First-principles data

[DFT-LDA] Mg2C3 (space group C2/m, no. 12), P_C (5-fold site), 1/24 substitution (remark: doubtful: it includes the strain energy of another functional's geometry): substitution energy = 0.76 eV
[DFT-LDA] Pt2Th (space group I4/mmm, no. 139), (001) facet, film thickness 21.5 Å (remark: doubtful: it includes the strain energy of another functional's geometry): surface energy γ = 1.30 J/m²
[HSE] Al6NP4As (space group Pm, no. 6): theoretical largest gap near E_F = 0.910 eV, theoretical occupied-unoccupied gap = 0.910 eV
[HSE] Mn2TiS6, neutral Vac_Mn in a sheet, supercell of 27 atoms (remark: doubtful): CBM depth below vacuum = 5.62 eV
[HSE] Ni4Pt2Co3, (100)-oriented slab, ~11 Å thick, indexed on the ordered crystal's axes, outermost Ni replaced by Ru: WF = 4.30 eV
[r2SCAN+SOC] WRh2O6 (space group P42/mnm, no. 136), (001) facet, film thickness 9.0 Å: surface energy γ = 1.62 J/m²
[EAM (force field)] Cu2Ag3 (space group P4/nmm, no. 129): volume per atom = 15.3 Å3/atom
[HSE] Ga6P5Sb (space group P3m1, no. 156), Zn_Ga (site 3 of 6), 1/18 substitution: theoretical largest gap near E_F = 0.626 eV, theoretical occupied-unoccupied gap = 0.000 eV